Computed values

compound	symmetry	case	method	result	experiment
LaAuOS	Cmme, #67	-	r2SCAN meta-GGA	theoretical widest band gap in the vicinity of the Fermi level 1.255 eV; theoretical HOMO-LUMO gap 1.255 eV	-
La₂Rh₂Zn	-	(001)-cut slab, ~12 Å thick, indexed on the ordered crystal's axes, outermost Rh replaced by Pt	DFT (PBEsol)	near-Fermi-level density of states (DOS, window half-width ≈ 0.2 eV) 0.760 states/eV per atom	-
half-Heusler NbCoGe	-	-	r2SCAN meta-GGA	unit-cell parameter a 5.670 angstrom; mass per unit volume 8.179 g cm⁻³; mean NN distance 2.455 angstrom; minimum nearest-neighbour distance 2.455 angstrom	-
L12 YPd₃	Pm3̄m, #221	-	sX-LDA	theoretical band-gap energy 0.00 eV	band gap 0 eV (a metal, no gap)
ZrCd	P4/nmm, #129	-	r²SCAN+SOC	E_f -0.14 eV per atom	-
HfSeHBr	R3m	-	rVV10	lowest zone-center optical phonon frequency (negative if imaginary) 111.7 cm-1	-
MgCuP	P4/nmm	-	PET-OMat-S (machine-learned potential)	Hill shear modulus 45.52 GPa; polycrystalline Young's modulus (Hill) 117.3 GPa; C11 177.4 GPa; C12 26.77 GPa; C13 66.73 GPa; C33 160.0 GPa	-
Sr₄Mg₃Al	P4/mmm, #123	neutral Mg vacancy defect (14-fold site), 32-atom supercell	BEEF-vdW	near-Fermi-level density of states (DOS, window half-width ≈ 0.4 eV) 0.824 states/eV per atom	-
LaIn	-	(110)-cut slab, approximately 14 Å thick, with Ga on the outermost In sites	DFT (PBEsol)	near-Fermi-level density of states (DOS, window half-width ≈ 0.2 eV) 0.890 states/eV per atom	-
Sc₃In₃Al₂N₈	P3m1, #156	neutral Sc vacancy defect, 32-atom host supercell, chemical potentials taken from the elemental phases	MACE-MPA-0+D3(BJ) (machine-learned potential)	ΔE_f 8.31 eV	-
ZrSn₃S₄Se₄	C2/m, #12	-	rev-vdW-DF2	theoretical HOMO-LUMO gap 0.000 eV	-
In₃GaS₄	Pm, #6	neutral S vacancy defect (site 4 of 4), 32-atom supercell	HSE12s	theoretical widest band gap in the vicinity of the Fermi level 1.054 eV; theoretical HOMO-LUMO gap 1.054 eV	-